Task: estimate the r²SCAN result for KFe2GeAs (I4mm).
Answer: mean atomic volume 22 Å³ per atom

Q: What does r2SCAN+D4 give for α-P4S4 (C2/c)?
A: The lattice energy UL is 106.8 kJ/mol.

Q: What does r2SCAN+rVV10 give for Al1 Cs1 O6 Ti2 (C2/c)?
A: The enthalpy of formation is -3.2 eV/atom.

Q: What does r²SCAN give for K2Ca2CuO2(CO3)2 (Fmmm)?
A: The maximum magnetic moment on an individual atom is 0.50 μ_B, the spontaneous magnetization is 0.00 T and the ferromagnetic stabilization energy relative to the lowest competing magnetic order is -66 meV per magnetic atom.